At the HISS+SOC level, Al₄GaN₂P₃ in I-4m2 (+1.6% biaxial strain in the (001) plane) shows a computed E_g of 1.16 eV.
At the HISS level, AgMo₇ in P4/mmm shows a computed E_g of 0.00 eV.
At the HSE level, Ti₂SnS₆ in C2/m (on the lattice of SnTi2Se6) shows a computed E_g of 1.44 eV.
At the OFR2 level, W4Cr in I4/m shows a computed E_g of 0.00 eV.
According to r2SCAN0, AlIn₂N₃ in P-3m1 (-0.8% biaxial strain in the (0001) plane) has a computed E_g of 3.41 eV.
According to DFT-LDA, AlIn₄As₄Sb in R3m (+1.5% shear strain between [1-100] and [11-20]) has a computed E_g of 0.00 eV.
At the GGA-PBEsol level, Ga₃InS₂Te₄ in P1 shows a computed E_g of 1.21 eV.
According to HSE, ZnCuSr₂ in R3m (+3.6% uniaxial strain along [11-20]) has a computed E_g of 0.00 eV.
At the rVV10 level, In₂Sb₂S₃Se₃ in R3m (on the lattice of Bi2Sb2S3Se3) shows a computed E_g of 0.71 eV.
At the BEEF-vdW level, chalcostibite CuSbS₂ in Pnma (+2.4% biaxial strain in the (100) plane, other dimensions held) shows a computed E_g of 0.61 eV. In the lab, CuSbS2 (Pnma) shows a band gap of 1.5 eV (direct, p-type).
At the r2SCAN+D3(BJ)-ATM level, RhAgF₄ in Cmmm shows a computed E_g of 1.14 eV.
According to r²SCAN, InPt₂Mg₃ in P4/mmm has a computed E_g of 0.00 eV.
At the HSEsol level, In3RhGa2 in Immm shows a computed E_g of 0.00 eV.
At the ωB97X level, CdNaClBr₂ in P2₁/m shows a computed E_g of 9.07 eV.
At the r²SCAN level, HgP₂ in Pna2₁ (-1.5% uniaxial strain along [001]) shows a computed E_g of 1.45 eV.
According to GGA-PBEsol, InMgBr₂Cl in P4/mmm has a computed E_g of 2.59 eV.
According to r²SCAN, Ca2Cu2Sn in Cmmm (remark: doubtful: it relaxed to a cell whose proportions differ from the given one's by over 8%) has a computed E_g of 0.00 eV.
At the WC level, PbO₂ in I4₁/amd (-1.5% biaxial strain in the (100) plane) (remark: doubtful: the gap is so narrow that the bands may be crossed or inverted) shows a computed E_g of 0.03 eV. In experiments on unstrained PbO2 (β, P42/mnm), the optical gap is 1.7 eV.
At the GGA-PBEsol level, BaTiTa2O8 in P-3m1 (on the lattice of BaTiV2O8) shows a computed E_g of 3.04 eV.
According to evGW0@PBEsol, kesterite CdCu₂GeS₄ has a computed E_g of 1.25 eV. In the lab, CdCu2GeS4 (orthorhombic, Pmn21) shows a band gap of 2.05 eV.
According to r2SCANh, cubic Mg₂Si (-2.4% uniaxial strain along [001]) has a computed E_g of 0.61 eV. In experiments on unstrained Mg2Si (anti-fluorite, Fm-3m), the band gap is 0.78 eV.
At the WC level, W2CrFe in Fm-3m (on the lattice of Ta2CrFe) shows a computed E_g of 0.00 eV.
At the optB88-vdW level, Sc₂PC in R-3m (on the lattice of Sc2PO) shows a computed E_g of 0.00 eV.
According to r2SCANh, Zn₂CdCaS₄ in Amm2 (-1.5% uniaxial strain along [100]) has a computed E_g of 2.76 eV.